DFT results

Q: What does GGA-PBEsol give for a ruthenium dopant on a cobalt site (next to 4 B, 2 Co and 9 Ni) in Ni$_{3}$Co$_{4}$FeB$_{4}$ [Amm2] (1/12 substitution) (remark: doubtful)?
A: The substitution energy E$_{sub}$ is 0.72 eV.

Task: estimate the LDA result for a neutral Cu interstitial in SnGe4O9 [C2] (28-atom cell, from the pure elements) (remark: doubtful: it includes the strain energy of another functional's geometry).
Answer: E$_{f}$ 1.78 eV

Task: estimate the GGA-PBEsol result for the (001) surface of Zr2TaGe6 [C222] (13.9 Å film).
Answer: surface energy per unit area 1.69 J/m²

Q: What does r²SCAN give for the (11-20) surface of In5NP2Sb2 [R3m] (4.2 Å film)?
A: The EA is 3.66 eV.

Q: What does HSE give for Cd$_{3}$MgSeTe$_{3}$ [Cm]?
A: The theoretical band-gap energy is 1.63 eV.

Q: What does SevenNet-0 (machine-learned potential) give for a (1 0 1)-oriented W$_{2}$B surface [I4/mcm] (7.2 Å thin film)?
A: The surface energy per unit area is 3.39 J/m².

Q: What does GGA-PBEsol give for PdCsBr$_{3}$ [C2/c]?
A: The average volume per atom is 33.9 Å3/atom.

Q: What does r2SCAN+D3(BJ) give for a neutral vacant phosphorus site (next to 4 In) in GaIn$_{4}$P$_{2}$Sb$_{3}$ [P1] (pure-element reservoirs, 30-atom supercell)?
A: The E$_{f}$ is 2.52 eV.